- Ag2ZrCl6 (silver zirconium chloride) [R-3, #148], -2% isotropic strain within the (0001) plane: PET-MAD-S 1.6+D3(BJ) (machine-learned potential) volume 24 Å³/atom
- AgGa3As2Se2 [P-4m2, #115], -1.2% isotropic strain within the (110) plane: DFT-HSE06 theoretical smallest direct gap 0.904 eV, energy relative to the unstrained cell 1.951 meV/atom, mean in-plane stress, positive in tension -1.095 GPa